Calculated properties

compound  symmetry  case  theory  remark  ΔHf [eV/atom]
Hg₅Cu₃  P4/mmm, No. 123  -  MACE-MPA-0 (machine-learned potential)  -  0.20
Ag₂ZnSiS₂Te₂  Cm, No. 8  -  DFT-PBEsol  -  -0.26
AgCuBi₂O₂Se₂  P4̄m2, No. 115  -  WC  doubtful: it includes the strain energy of another functional's geometry  -0.65
BaCuSi  P63/mmc  -  rMS-RPBEl  -  -0.21
SrPtGa  P2₁3, No. 198  -  DFT-r2SCAN  -  -0.93
Tl₂TeO₂F₄  I4/m, No. 87  -  DFT-HSE06  -  -1.64
InGa3Se4  R3m  -  rev-vdW-DF2  -  -0.52
CeY2In3  P4/mmm  -  PET-OMat-S (machine-learned potential)  -  -0.47
W₂NiAl₃  R3̄m, No. 166  -  RPA@r²SCAN  -  -0.23
Sc2In2N3F3  C2  -  LAK  doubtful: it includes the strain energy of another functional's geometry  -2.06
ordered Si₀.₅Ge₀.₁Sn₀.₄  R3m, No. 160  -  LAK  doubtful: it includes the strain energy of another functional's geometry  0.16
CrNiF₆  R3̄, No. 148  -  vdW-DF-cx  doubtful: it includes the strain energy of another functional's geometry  -2.24
PbMg₅S₄Se₂  P3m1, No. 156  -  BEEF-vdW  -  -1.28
B₂Al₂NP₃  P3m1, No. 156  -  AM05  doubtful: it includes the strain energy of another functional's geometry  -0.45
ZrPtNi₃Pd  Cm, No. 8  Cm-ordered, unlike-pair fraction 33%  BEEF-vdW  doubtful: it includes the strain energy of another functional's geometry  -0.44
ZnSc4As4S  R3m  -  WC  doubtful: it includes the strain energy of another functional's geometry  -0.83